DFT results

HSE06 hybrid DFT gives Ir substituting for Bi in rhombohedral bismuth telluride in R-3m, no. 166 a shortest Ir–Te bond length, q = 0 of 2.68 Å and an Ir displacement from the ideal lattice site, charge state 0 of 0.33 Å.
r2SCAN+rVV10 predicts that an Ir_Cd center in cubic cadmium(II) telluride has a shortest Ir–Te bond length, q = 0 of 2.65 Å, an Ir displacement from the ideal lattice site, charge state 0 of 0.07 Å, a shortest Ir–Te bond length, q = -1 of 2.60 Å and an Ir displacement from the ideal lattice site, charge state -1 of 0.21 Å.